Computed values

When a neutral Te monovacancy (VTe) (site 1 of 3) in a sheet of PdPtSeTe3 (24-atom supercell) is calculated with HSE06, the electronic density of states near the Fermi level (within about 0.4 eV) is 0.321 states/eV per atom.
When a neutral Pt-on-Zr antisite in ZrPtGa2 [Pnma] (32-atom cell) is calculated with HSE06, the electronic density of states near the Fermi level (within about 0.4 eV) is 0.262 states/eV per atom.
When La substituting for Sr in SrPtPd2As [C2/m] (1 in 6) is calculated with HISS, the electronic density of states near the Fermi level (within about 0.4 eV) is 0.340 states/eV per atom.
When a neutral Al vacancy in Zn3Al [P4/mmm] (32-atom cell) is calculated with BLYP, the electronic density of states near the Fermi level (within about 0.4 eV) is 0.282 states/eV per atom.
We ran r²SCAN+D3(BJ)-ATM on Pd3PtSr2 [No. 166] and found that its electronic density of states near the Fermi level (within about 0.4 eV) is 0.419 states/eV per atom.
When LaZnAl [P4/nmm] is calculated with HSE06, the electronic density of states near the Fermi level (within about 0.4 eV) is 0.600 states/eV per atom.
When Sb substituting for Ru in CsCl-type RuSi [Pm-3m] (1 in 16) is calculated with AM05, the electronic density of states near the Fermi level (within about 0.4 eV) is 0.299 states/eV per atom.
When a neutral Cu antisite on the In site (CuIn) (site 1 of 3) in CuIn5Pd6 [No. 12] (24-atom supercell) is calculated with PBEsol, the electronic density of states near the Fermi level (within about 0.4 eV) is 0.387 states/eV per atom.
We ran r2SCAN on a neutral H monovacancy (VH) in perovskite H3LiNi (40-atom supercell) (remark: doubtful) and found that its electronic density of states near the Fermi level (within about 0.4 eV) is 0.168 states/eV per atom.
We ran HSE06 on MoNi4Si9Ti [No. 8] and found that its electronic density of states near the Fermi level (within about 0.4 eV) is 0.285 states/eV per atom.
When GaZnZr4 [No. 124] is calculated with r2SCAN, the electronic density of states near the Fermi level (within about 0.4 eV) is 1.079 states/eV per atom.
When As2NRu2Sr2 [No. 12] is calculated with TM, the electronic density of states near the Fermi level (within about 0.4 eV) is 0.503 states/eV per atom.
We ran WC on Ta substituting for Nb (8-fold site) in Ti2Nb5Mo [I4/mmm] (20% Ta) and found that its electronic density of states near the Fermi level (within about 0.4 eV) is 1.502 states/eV per atom.
We ran PBEsol on Ru incorporated on the Sc sublattice (RuSc) in AlB2-type scandium diboride (1-in-8 replacement) and found that its electronic density of states near the Fermi level (within about 0.4 eV) is 0.218 states/eV per atom.
When S incorporated on the Bi sublattice (SBi) (8-fold site) in Bi2O6Ru [No. 12] (1-in-8 replacement) is calculated with r2SCAN, the electronic density of states near the Fermi level (within about 0.4 eV) is 0.376 states/eV per atom.
We ran optPBE-vdW on Zn incorporated on the Mg sublattice (ZnMg) in LaMgNi2P2 [No. 164] (1-in-4 replacement) and found that its electronic density of states near the Fermi level (within about 0.4 eV) is 0.468 states/eV per atom.